First-principles data

SrAlGe (No. 187), (11-20) face, t_film = 10.8 Å
functional: DFT (r2SCAN)
WF: 3.79 eV

ordered Hf0.5Ti0.5Si (No. 26), (010) face, t_film = 5.1 Å
functional: RPBE
N(E) within ~0.2 eV of E_F: 1.077 states/eV per atom